Compound	Symmetry	Case	Functional	Remark	Result	measured
Cu2InSe2S	Cc	-	r2SCAN+D3(BJ)	-	electronic density of states near the Fermi level (within about 0.4 eV) 0.466 states/eV per atom	-
niobium zinc silicide (Nb4ZnSi)	P4/mcc	(101) surface, 5.9 Å film	PET-OMAD-S (machine-learned potential)	-	surface energy γ 2.4 J/m^2	-
Hf4Si3Ge	Pm-3m	-	sX-LDA	doubtful: it includes the strain energy of another functional's geometry	enthalpy of mixing ΔH_mix from the Fm-3m end members HfSi and HfGe 2.469 meV per atom	-
Mn-Au-Sn compound MnAu2Sn6	Immm	(001) surface, 14.3 Å film	optB86b-vdW	-	computed VBM–CBM gap 0.0 eV	-
Hf-Zr-V-Bi compound Hf3Zr3VBi2	P31m	Ti_Zr, 1 in 9	r2SCAN+SOC	doubtful: the cells may differ in a second way, such as a distortion that only some of them made, so their differences needn't come from the stated change	electronic density of states near the Fermi level (within about 0.4 eV) 0.737 states/eV per atom	-
niobium iron cobalt silicide (Nb16FeCo15Si16)	I-43m	-	GAM	-	computed max. energy gap near EF 0.685 eV; computed electronic gap between occupied and empty levels 0.000 eV	-
SrH2PbO2Br2	Cm	-	DFT (r2SCAN)	-	cell volume per atom 20 Å³/atom	-
Li-Ta-Co-Al compound LiTaCoAl	F-43m	(110) surface, 12.5 Å film	DFT (LDA)	doubtful: it includes the strain energy of another functional's geometry	surface energy γ 2.5 J/m^2	-
NbV2Mo	P4/mmm	neutral Nb-on-Mo antisite, 32-atom cell, from the pure elements	DFT (r2SCAN)	-	energy of formation 0.5 eV	-
nickel germanide (Ni5Ge)	Cmme	(110) surface, 4.0 Å film	DFT (r2SCAN)	-	vacuum work function 4.9 eV	-
Hg4TeSO8	P2	two-dimensional crystal, 1 layer	HSE06@PBE	-	ionisation energy 8.0 eV	-
CdHgZn6TeSe7	Cm	-	DFT (r2SCAN)	-	direction-averaged hole mass mh (harmonic mean) 0.302 m₀; enthalpy of mixing ΔH_mix from the Cm end members CdHgZn6Te8 and CdHgZn6Se8 10.38 meV per atom	-
indium aluminum arsenide (In2AlAs3)	P-3m1	(10-10) surface, 10.2 Å film	DFT-PBEsol	-	electronic density of states near the Fermi level (within about 0.2 eV) 0.407 states/eV per atom	-
nickel tin antimonide (Ni2SnSb)	-	(010)-oriented slab, about 10 Å thick (on the ordered crystal's own axes)	DFT (LDA)	-	electronic density of states near the Fermi level (within about 0.2 eV) 0.594 states/eV per atom	-
ScNbO4	C2/c	-	DFT (r2SCAN)	-	electron effective mass m* 1.54 m₀	-
Au-Ag-Zn compound Au8AgZn6	R-3	(0001) surface, 10.6 Å film	DFT (r2SCAN)	-	surface energy γ 0.8 J/m^2	-
Co-Pd-Cu-Sn compound CoPdCuSn	P3m1	(11-20) surface, 3.9 Å film	DFT (r2SCAN)	-	surface energy γ 0.9 J/m^2	-
magnesium manganese nitride (Mg3MnN3)	Cmcm	neutral V_Mg (5-fold site), 28-atom cell	DFT (r2SCAN)	-	computed max. energy gap near EF 0.472 eV; computed electronic gap between occupied and empty levels 0.000 eV	-
Ga4NP2As	P3m1	(11-20) surface, 5.6 Å film	hybrid DFT (HSE06)	-	computed lowest direct bandgap 1.726 eV	-
scandium tin nitride (Sc3SnN2)	P63/mmc	neutral Sn_i, 36-atom cell	DFT (r2SCAN)	-	electronic density of states near the Fermi level (within about 0.4 eV) 0.265 states/eV per atom	-
rhombohedral beta-CuCNS	-	Cd_Cu, 25% Cd	BLYP	doubtful	total spin moment ms of the cell 0.176 μ_B; largest atomic spin magnetic moment 0.044 μ_B	-
stannite Cu2CdSiTe4	I-42m	Ge substituting for Cd, 1 in 4	r2SCAN+D3(BJ)-ATM	-	computed electronic gap between occupied and empty levels 0.000 eV	-
FeSeO3F	P21/c	neutral V_Se, 48-atom cell	SOGGA11-X	not the ground state; doubtful	computed max. energy gap near EF 2.831 eV	-
GeSiC	I-4m2	-	SCAN+rVV10	-	electronic density of states near the Fermi level (within about 0.4 eV) 0.113 states/eV per atom	-
Bi2Sb2SeTe5	C2/m	neutral Sb vacancy, 40-atom cell	HSE06+D3(BJ)	-	computed max. energy gap near EF 0.457 eV; computed electronic gap between occupied and empty levels 0.000 eV	-
Ca-Nb-Ir-Al compound CaNbIr2Al	I-4m2	(100) surface, 6.2 Å film	SG4	-	electronic density of states near the Fermi level (within about 0.2 eV) 0.730 states/eV per atom	-
β-beryllium oxide	-	Si_Be, 1 in 16	SOGGA11	-	computed max. energy gap near EF 3.246 eV; computed electronic gap between occupied and empty levels 3.246 eV	undoped BeO (P63mc): band gap = 10.6 eV
In7AlP4As4	Pm	neutral In vacancy (site 7 of 7), 32-atom cell	DFT-PBEsol	doubtful	total spin moment ms of the cell 0.138 μ_B; largest atomic spin magnetic moment 0.060 μ_B	-
calcium niobium tin germanide (Ca4Nb4Sn3Ge)	Amm2	-	DFT-PBEsol	-	electronic density of states near the Fermi level (within about 0.4 eV) 0.610 states/eV per atom; Γ-point frequency of the computational cell's topmost phonon branch 239.7 cm-1; enthalpy of mixing ΔH_mix from the I4/mmm end members CaNbGe and CaNbSn 9.259 meV per atom	-
Ti6PtGe2	P-62m	(10-10) surface, 12.4 Å film	hybrid DFT (HSE06)	-	electronic density of states near the Fermi level (within about 0.2 eV) 0.827 states/eV per atom	-
TaSn2S3Se3	P3m1	Br_Se (site 1 of 3), 16.7% Br	rev-vdW-DF2	-	electronic density of states near the Fermi level (within about 0.4 eV) 0.335 states/eV per atom	-
(110) Ag2SiAs2 surface	I-42d	9.6 Å film	sX-LDA	-	computed lowest direct bandgap 1.410 eV	-